1. sodium tetrahydroaluminate (space group Cmcm, no. 63): GGA-PBE crystallographic density Dx 1.01 g/cm^3, decomposition energy (negative if stable) 11 meV per atom, cohesive energy of the solid 2.39 eV/atom; vs experiment: NaAlH4 (phase not stated): density = 1.28 g/cm³ (experimental density, tetragonal)
2. LiNdOS (space group P4/nmm, no. 129): GGA-PBE crystallographic density Dx 4.81 g/cm^3, decomposition energy (negative if stable) 34 meV per atom
3. Ba2NdFeO5 (space group P2_1/m, no. 11): r2SCAN+U crystallographic density Dx 5.94 g/cm^3
4. tetraboron carbide (space group Cm, no. 8): r2SCAN+rVV10 crystallographic density Dx 2.55 g/cm^3, decomposition energy (negative if stable) -45 meV per atom, cohesive energy of the solid 6.71 eV/atom; vs experiment: B4C (R-3m): density = 2.51 g/cm³ (ceramic, sintered), cohesive energy = 3020 kJ/mol
5. Sc6Rh8Pt8Si7 (space group Fm-3m, no. 225): r²SCAN crystallographic density Dx 10.75 g/cm^3, decomposition energy (negative if stable) 33 meV per atom, cohesive energy of the solid 6.13 eV/atom, DOS at the Fermi level 0.50 per eV per atom
6. RbTi2O3N (space group P-1, no. 2): r2SCAN+rVV10 crystallographic density Dx 3.93 g/cm^3, decomposition energy (negative if stable) 39 meV per atom, cohesive energy of the solid 6.09 eV/atom
7. tungsten(IV) oxide (space group R3m, no. 160): GGA-PBE crystallographic density Dx 8.60 g/cm^3, decomposition energy (negative if stable) 40 meV per atom, cohesive energy of the solid 6.80 eV/atom; vs experiment: WO2 (P21/c): cohesive energy = 6.71 eV per atom (heats of formation); WO2 (monoclinic, P21/c): density = 10.8 g/cm³ (298 K)
8. RbPaS3 (space group P6_3/mmc, no. 194): r2SCAN+rVV10 crystallographic density Dx 4.45 g/cm^3, decomposition energy (negative if stable) 44 meV per atom, cohesive energy of the solid 5.15 eV/atom
9. K3Bi3O8 (space group P-3): r2SCAN+D3 crystallographic density Dx 5.67 g/cm^3
10. CaCu2Sn (space group R-3m): r²SCAN crystallographic density Dx 5.72 g/cm^3, cohesive energy of the solid 3.54 eV/atom, DOS at the Fermi level 0.243 per eV per atom
11. K5Na3S4 (space group I-42m, no. 121): r²SCAN crystallographic density Dx 1.84 g/cm^3, decomposition energy (negative if stable) 54 meV per atom, cohesive energy of the solid 2.84 eV/atom
12. Mn2FePd5As (space group I-4m2, no. 119): r²SCAN crystallographic density Dx 9.34 g/cm^3, decomposition energy (negative if stable) 93 meV per atom, cohesive energy of the solid 4.16 eV/atom, DOS at the Fermi level 0.47 per eV per atom